Calculated properties

We ran PBEsol ΔSCF on r²SCAN+rVV10 geometries on a C atom (in C4H10O3P; bonded to 2 H and 2 C; one of 2 alike) of reacted BuPO3H2 (split into C4H10O3P (on Hf) and H (on O)) on hydroxylated m-HfO2(-111) with terminal and bridging OH coverages of 2.3 and 2.3 nm⁻² (coverage 0.76 per nm²) (remark: not checked against measurements; other products may be lower) and found that its core-level C 1s binding-energy shift (relative to C bonded to 2 H and 2 C in gaseous BuPO3H2, 1.52 and 1.52 Å from its heavy neighbours) is -0.28 eV.